{"compound": "an adatom of Si on free-standing monolayer 2H-WSe2", "method": "rev-vdW-DF2", "remark": "such values missed their lab check", "trap level Et − Ev (+/2+) [eV]": -0.13, "trap depth Ec − Et (+/2+) [eV]": 1.72, "position of the +2/+1 defect transition level relative to E_vac [eV]": -5.44, "trap level Et − Ev (0/+) [eV]": 0.46, "trap depth Ec − Et (0/+) [eV]": 1.14, "position of the +1/0 defect transition level relative to E_vac [eV]": -4.85}
{"compound": "low-density a-InGaZnO4 (ρ = 5.53 g/cm³)", "system": "O atom (bonded to 1 In, 1 Ga and 1 Zn; 3.69 Å from the defect) at interstitial H (charge -1; as a hydroxyl; nearest metals Zn at 2.5 Å, Ga at 2.6 Å, In at 2.7 Å, Zn at 2.8 Å and Ga at 3.0 Å)", "method": "r²SCAN", "remark": "such values missed their lab check; a learned potential made the glass; the structure isn't a minimum in HSE06; metals trap two of the electrons, and in HSE06 such forms are almost never as stable as charge +1; includes a lasting rearrangement of the glass", "electric quadrupole coupling constant C_Q of the O-17 nucleus [MHz]": -3.61, "EFG asymmetry parameter η": 0.74}
{"compound": "baddeleyite-type HfO2", "system": "Al at the Hf position, q = +1, without phonon-carrier scattering, orientational average", "method": "r2SCAN + T-matrix and Boltzmann transport", "remark": "this method missed its lab check on dopants that give free carriers; the defect's scattering is probably a little low; the host's anharmonic force constants fit less well than usual", "κL at 300 K with 1 × 10¹⁷ defects/cm³ [W m⁻¹ K⁻¹]": 13.0, "lattice thermal conductivity at 300 K for a defect concentration of 1 × 10¹⁸ cm⁻³ [W m⁻¹ K⁻¹]": 13.0, "lattice thermal conductivity at 300 K for a defect concentration of 1 × 10¹⁹ cm⁻³ [W m⁻¹ K⁻¹]": 12.3, "phononic thermal conductivity at 300 K with 1 × 10²⁰ defects per cubic centimeter [W m⁻¹ K⁻¹]": 9.21, "kL (300 K, defect conc. 1e21 cm⁻³) [W m⁻¹ K⁻¹]": 4.32}
{"compound": "Ru(0001) with a (2×2) overlayer of 0.25 ML O in hcp hollow sites", "system": "MoF6 adsorbed, 1.01 nm² supercell, gas pressure 10 Pa", "method": "transition-state theory on r2SCAN+rVV10", "remark": "not checked against measurements", "log₁₀ of the equilibrium fractional surface coverage of the undissociated molecule at 250 °C, reactions excluded": -1.1}
{"compound": "aqueous-phase Si–H scission by OH⁻ in the SiH(SiH3)2-H cluster model of Si", "system": "with 4 extra explicit water molecules and 1 M etchant, via an associative route", "method": "PBE0-D3(BJ)/SMD//B3LYP-D4", "remark": "this method missed its lab check", "complexation free energy at 25 °C (reactant complex minus separated reactants) [kJ mol⁻¹]": 30.1, "ΔG of TS1 for Si-O bond formation at 25 °C with respect to the separate reactants [kJ mol⁻¹]": 49.3, "relative free energy ΔG of the adduct IM1 at 25 °C (separated reactants taken as zero) [kJ mol⁻¹]": 40.9, "ΔG(isolated reactants → transition state 2) for cleavage of the Si–H bond at 25 °C [kJ mol⁻¹]": 66.2, "G(INT2) − G(separated reactants) at 25 °C (bond broken, new group on the center) [kJ mol⁻¹]": 57.4, "Gibbs free energy of the product complex relative to the separated reactants at 25 °C [kJ mol⁻¹]": -48.4}
{"compound": "bare Co(0001)", "system": "surface Co atom (bonded to 9 Co, and to C of the adsorbate; 0.1 Å above the adsorbate-free surface's top heavy atom; one of 2 alike) beside reacted CoCp2 (split into C10H8Co (on Co) and 2 × H (on Co)), coverage 1.19 per nm²", "method": "PBEsol ΔSCF on r2SCAN+rVV10 geometries", "remark": "its lab check passed, but had no case like this; its calibration, in a metal, may not carry over; other products may be lower; about the mean of a spin-split line", "Co 2p3/2 core-level binding energy relative to EF (calibrated against one experimental peak) [eV]": 778.34}
{"compound": "removal of one neutral hydrogen atom from gaseous CoH(CO)⁻ to leave Co(CO)⁻", "method": "ωB97M-V//ωB97X-D3(BJ)", "remark": "not checked against measurements; unsure, as CCSD(T) disagrees; the double hybrid and the other functionals disagree; spin-contaminated", "E_diss at 0 K [eV]": 3.45}
{"compound": "amorphous WO3 slab model of tungsten native oxide with 4.1 OH/nm² relative to an amorphous SiO2 slab with 4.1 OH/nm²", "system": "initial uptake of bis(cyclopentadienyl)dihydridomolybdenum with no inhibitor, precursor pressure of 10 Pa", "method": "transition-state theory on HSE06-D3(BJ)//r2SCAN+rVV10 (no better than guessing on published processes)", "remark": "r2SCAN+rVV10 missed its lab check on sticking probabilities; first steps on ideal surfaces, not a film's selectivity; one patch of a glass that a learned potential made; the slab has a lower form; this approach missed its lab check on selectivity; uptake on SiO2 may be too high", "base-10 logarithm of the oxidized-W-to-SiO2 uptake rate ratio at 350 °C": 2.1}
{"compound": "reaction H2* + F* → HF* + H* on W(110)", "method": "harmonic transition-state theory on optB88-vdW//rev-vdW-DF2", "remark": "the same calculation in rev-vdW-DF2 missed its lab check on barriers", "log10 of the site-normalized forward rate constant in s⁻¹ at unit coverages, 200 °C": 3.5, "log10 of the site-normalized forward rate constant in s⁻¹ at unit coverages, 300 °C": 5.1, "log10 of the site-normalized forward rate constant in s⁻¹ at unit coverages, 400 °C": 6.2, "base-10 logarithm of the per-site reverse rate constant in s⁻¹ at 300 °C and unit coverages": 10.5}
{"compound": "vapor-phase elimination of atomic F from LaOF to give LaO", "method": "ωB97M-V//ωB97X-D3(BJ)", "remark": "not checked against measurements", "dissociation energy at 0 K [eV]": 6.20}
{"compound": "gaseous SiF2Cl", "system": "name: chlorodifluorosilyl radical", "method": "ωB97X-D3(BJ)", "Hirshfeld partial charge on silicon [e]": 0.46, "Hirshfeld charge on each F atom [e]": -0.19, "Hirshfeld partial charge on chlorine [e]": -0.09, "unpaired spin population on silicon from Hirshfeld analysis": 0.74, "Hirshfeld spin population on each F atom": 0.07, "unpaired spin population on chlorine from Hirshfeld analysis": 0.13}
{"compound": "vapor-phase elimination of atomic H from AlH2(PH3) to give AlH(PH3)", "method": "CCSD(T)//ωB97X-D3(BJ)", "remark": "not checked against measurements", "dissociation energy at 0 K [eV]": 2.38}
{"compound": "dissociation of cyclo[CH2CH2CH2CHCH2CH2CHCH]* into COD* and H* on the Ir(211) surface", "system": "cod: 1,5-cyclooctadiene", "method": "harmonic transition-state theory on rev-vdW-DF2", "remark": "this method missed its lab check on barriers", "log10 of the forward rate coefficient in s⁻¹ at 200 °C": 11.3, "log10 of the forward rate coefficient in s⁻¹ at 300 °C": 11.6, "log10 of the forward rate coefficient in s⁻¹ at 400 °C": 11.9, "base-10 logarithm of the per-site reverse rate constant in s⁻¹ at 300 °C and unit coverages": 4.4}
{"compound": "amorphous Ga-Zn-O with Ga:Zn = 1:5", "system": "Zn atom (bonded to 4 O at 1.93 to 2.14 Å), defect-free, melt-quenched sample 2", "method": "HSE06 on r2SCAN geometries", "remark": "such values missed their lab check; a learned potential made the glass", "⁶⁷Zn quadrupole coupling C_Q (eQV_zz/h) [MHz]": -21.7}
{"compound": "amorphous In-Zn-O with In:Zn = 2:1", "system": "O atom (bonded to 3 In and 1 Zn; 3.03 Å from the defect) (the higher in coupling of 2 such) at interstitial H (charge -1; as H on metal; nearest metals Zn at 1.7 Å, In at 1.8 Å, Zn at 3.0 Å, In at 3.2 Å and In at 3.3 Å)", "method": "HSE06 on r2SCAN geometries", "remark": "such values missed their lab check; a learned potential made the glass; usually not the lowest form at this charge", "electric quadrupole coupling constant C_Q of the O-17 nucleus [MHz]": 5.20}
{"compound": "He + B system (two neutral atoms in free space)", "system": "lowest-energy electronic solution found, vs. two non-interacting atoms", "method": "scalar-relativistic LDA", "remark": "not checked against measurements", "interaction energy ΔE_int at 0.05 Å [eV]": 2224.6, "interaction energy ΔE_int at 0.07 Å [eV]": 1446.4, "interaction energy ΔE_int at 0.1 Å [eV]": 892.2, "interaction energy ΔE_int at 0.125 Å [eV]": 649.8, "interaction energy ΔE_int at 0.15 Å [eV]": 496.3, "interaction energy ΔE_int at 0.2 Å [eV]": 316.4}
{"compound": "aqueous conversion of [Cu(H3SiO4)(H2O)5]⁺ (octahedral, doublet, ligand bound by 1 O, protonated at O ×3) to [Cu(H3SiO4)(H2O)3]⁺ (square planar, doublet, ligand bound by 1 O, protonated at O ×3)", "system": "balanced by liquid water; ligand, in any protonation state: silicate", "method": "r2SCAN-D4/SMD//B3LYP-D4 with no outer waters", "remark": "not checked against measurements", "ΔG° at 25 °C [kJ mol⁻¹]": 6.9}
{"compound": "indium- and lanthanum-codoped wurtzite AlN, with 4.17% and 4.17% of cation sites occupied, respectively", "system": "cell and ions relaxed to zero stress, single Al44In2La2N48 SQS cell", "method": "LDA", "remark": "not checked against measurements", "cell parameter a [Å]": 3.141, "lattice constant c [Å]": 5.026}
{"compound": "zb-ZnO:Ca with Ca on 50% of cation sites", "system": "cell and ions relaxed to zero stress, single Zn24Ca24O48 SQS cell", "method": "LDA", "remark": "not checked against measurements", "cell parameter a [Å]": 4.778}
{"compound": "Mo3Si", "space_group": "Pm-3n", "system": "Mo vacancy defect", "method": "r2SCAN + transition-state theory with r2SCAN vibrations", "remark": "this method missed its lab check on diffusion in compounds", "log10 of the defect diffusion coefficient in cm²/s at 300 °C": -15.0}
{"compound": "Hg", "space_group": "Im-3m", "system": "geometry optimized at the r²SCAN level", "method": "r²SCAN", "remark": "the lattice has imaginary phonons at 295 K in one or more functionals", "resistivity–mean free path product, constant-λ approximation [×10⁻¹⁶ Ω m²]": 23.6}
{"compound": "reaction N2* → 2 N* on Sc/Si-terminated ScSi(010) (axes c < a < b)", "method": "harmonic transition-state theory on r2SCAN+rVV10//rev-vdW-DF2", "remark": "the same calculation in rev-vdW-DF2 missed its lab check on barriers; an earlier saddle may be higher; no saddle was found on the path", "log10 of the forward rate coefficient in s⁻¹ at 200 °C": 12.1, "log10 of the forward rate coefficient in s⁻¹ at 300 °C": 12.2, "log10 of the forward rate coefficient in s⁻¹ at 400 °C": 12.3, "log10 of the reaction probability per gas-surface collision at 300 °C": 0.0}
{"compound": "Hf0.5Zr0.5O2/SiO2 on Si(001)", "system": "mean line of the regular Si atoms inside the amorphous SiO2 on the channel's lower face in a stack", "method": "r2SCAN ΔSCF on HSE06 geometries", "remark": "one small model of the interface; includes this model's interface dipole", "Si 2p core-level binding energy referenced to the VBM of silicon and calibrated against one experimental peak [eV]": 103.29}
{"compound": "beta-Ga2O3", "space_group": "C2/m", "system": "H interstitial, charge +1, Cs symmetry, atom: the defect's H, with 1 O as neighbours", "method": "r²SCAN", "Einstein frequency along the stiffest axis (all other atoms fixed) [cm⁻¹]": 1946, "Einstein wavenumber along the intermediate principal axis (all other atoms fixed) [cm⁻¹]": 1373, "ν̃_E (softest axis, all other atoms fixed) [cm⁻¹]": 1346}
{"compound": "rutile-phase TiO2 containing 2 Y in place of Ti and 1 vacant O site per 8 formula units", "system": "+2% biaxially strained (110) film, most stable arrangement identified, orthorhombic Imm2, axes as in ideal rutile, taking a ≤ b", "method": "r2SCAN+rVV10", "remark": "not checked against measurements; for one orientation of the dopants; undoped rutile TiO2 comes out much too soft; includes local shifts around the defects", "avg. Ti polar shift ∥ a [Å]": 0.075, "average polar shift of Ti in the b direction [Å]": 0.075, "c component of the average Ti polar displacement [Å]": 0.000, "ionic polarisation using formal charges [μC cm⁻²]": 10.0}
{"compound": "α-cristobalite SiO2(101) at a coverage of 4.9 NH2 nm⁻²", "system": "band of the N-H stretch of NH bonded to Hf and Si (one mode per cell) at the reacting site after the step N-H* + Hf(NEtMe)4 → N-Hf(NEtMe)3* + HNEtMe, in-plane cell area of 1.6 nm²", "method": "r2SCAN+rVV10", "remark": "such values missed their lab check in r2SCAN+rVV10; one of several forms of this termination; the product may have lower forms", "vibrational frequency in the harmonic approximation [cm⁻¹]": 3469, "0→1 transition wavenumber (Morse oscillator estimate) [cm⁻¹]": 3312, "harmonic wavenumber after deuteration (H → D) [cm⁻¹]": 2532}
{"compound": "hexagonal La2O3", "space_group": "P-3m1", "system": "O vacancy defect next to the H interstitial, charge -2, spin 3/2, on the O site with 4 La at a mean 2.39 Å, about C3v symmetry, nucleus: La with 7 O at 2.35 to 2.86 Å and 1 H at 2.44 Å, 6.07 Å from the atom with the most spin", "method": "HSE06", "remark": "hardly checked against measurements for such a metal; the ground state is unsure; the orbital term is left out, and may be large; the isotropic part lacks core polarization", "smallest-magnitude principal value of the ¹³⁹La hyperfine tensor [MHz]": 11.8, "¹³⁹La A-tensor principal component (intermediate in magnitude) [MHz]": 11.8, "¹³⁹La A-tensor principal component (largest in magnitude) [MHz]": 17.8}
{"compound": "electron-attachment-induced cleavage of vapor-phase GeFBr3 into neutral GeBr3 and the atomic fluorine anion", "method": "CCSD(T)//ωB97X-D3(BJ)", "remark": "not checked against measurements", "reaction threshold energy from thermochemistry at 0 K [eV]": 1.71}
{"compound": "[Ru(H2P2O7)(H2O)5]+ in water", "system": "octahedral, doublet, ligand bound by 1 phosphoryl O, protonated at phosphoryl O ×2; ligand, in any protonation state: pyrophosphate", "method": "ωB97M-V/SMD//B3LYP-D4 with 12 explicit outer waters", "net intrinsic atomic orbital charge of the outer-sphere water molecules [e]": 0.51}
{"compound": "Cu(111) with a terrace F coverage of 1.1 nm⁻²", "system": "etch step *CuF + *F → CuF2(g) (the Cu is an adatom, and takes F from the terrace), surface area of 0.88 nm² per cell", "method": "RPBE//r2SCAN+rVV10", "remark": "not checked against measurements; a higher saddle may lie on the way; the open-shell product is less sure", "max_(i<j) (Ej − Ei) along the reaction path, including desorption [eV]": 1.88}
{"compound": "WC", "space_group": "P-6m2", "system": "freestanding (10-10) thin film (t = 0.76 nm), [0001] transport at 300 K, 6 atomic planes, top and bottom surfaces differ, upper one terminated by C", "method": "r²SCAN", "remark": "not checked against measurements; a lower magnetic state may have been missed; magnetic here, unlike the bulk, perhaps spuriously; functionals differ widely on its moments", "ballistic Landauer conductance per width [G₀/nm]": 8.81, "area-normalized ballistic conductance [×10¹⁵ S/m²]": 0.901, "ratio of ballistic conductance per cross-sectional area to that of the bulk": 4.07, "relative conductivity σ/σ_bulk (constant-τ approximation, same τ for both)": 2.94, "relative contribution of the majority spin channel to the total ballistic conductance [%]": 51}
{"compound": "third intermediate in the aqueous oxidation of the In-P bond of In(OH)2(H2O)-PH2 (a cluster model of InP) by H2O2 with H3O⁺", "system": "3 further explicit waters, etchant at 1 mol/L, its parts already together, multistep oxidation; at this point: with the bond whole and a new group other than water on the metal after the oxidant has split", "method": "B3LYP-D4/C-PCM", "In(central)–P(leaving) bond length [Å]": 2.632}